Calculated properties

TiN (Fm-3m), ordered alloy with Hf on 1 of 8 Ti sites, neutral Ti7HfN8 cell of symmetry Fm-3m, in tension along [100], other stresses relaxed / r2SCAN / shortest Ti-N distance (among the unstrained crystal's neighbours, at the highest stress): 2.05 Å / longest Ti-N distance (among the unstrained crystal's neighbours, at the highest stress): 2.47 Å / shortest Hf-N distance (among the unstrained crystal's neighbours, at the highest stress): 2.14 Å / longest Hf-N distance (among the unstrained crystal's neighbours, at the highest stress): 2.40 Å